Calculated properties

r²SCAN run on zirconium palladium carbide Zr3PdC (space group Cmcm, no. 63), (0 1 1) facet finished: workfunction = 3.64 eV
r²SCAN run on tungsten nitride W5N6 (space group P63/mcm, no. 193), (10-13) facet finished: workfunction = 4.34 eV
r²SCAN run on ScZr3N4 (space group R-3m), (01-15) surface finished: workfunction = 2.47 eV
r²SCAN run on Ca-Pt-Al compound CaPtAl6 (space group P4/mmm, no. 123), (0 0 1) facet finished: workfunction = 3.42 eV
r²SCAN run on Ti5Os (space group C2/m), (31-2) surface finished: workfunction = 4.40 eV
r2SCAN+rVV10 run on calcium aluminum arsenide Ca5Al2As6 (space group Pbam, no. 55), (0 4 1) facet finished: workfunction = 4.22 eV
r²SCAN run on rhodium hafnium silicide Rh2HfSi (space group Cmcm, no. 63), (1 3 0) facet finished: workfunction = 4.29 eV
r²SCAN run on Zr-In compound Zr4In5 (space group I4/mmm, no. 139), (3 0 1) facet finished: workfunction = 4.21 eV